3C-SiC, erbium dopant on a carbon site, charge +3, Er relaxed off the site, like an interstitial beside a vacancy, no free-carrier scattering, 1e20 defects/cm³ | r2SCAN + T-matrix and Boltzmann transport (remark: this method missed its lab check on dopants that give free carriers; the defect's scattering is probably a little low) | average phonon-defect relaxation rate 1/τ at 2 THz, force-constant change only 0.58 ns⁻¹ | average phonon-defect relaxation rate 1/τ at 3 THz, force-constant change only 6.9 ns⁻¹ | average phonon-defect relaxation rate 1/τ at 4 THz, force-constant change only 230 ns⁻¹ | average phonon-defect relaxation rate 1/τ at 6 THz, force-constant change only 110 ns⁻¹ | average phonon-defect relaxation rate 1/τ at 8 THz, force-constant change only 220 ns⁻¹ | average phonon-defect relaxation rate 1/τ at 12 THz, force-constant change only 180 ns⁻¹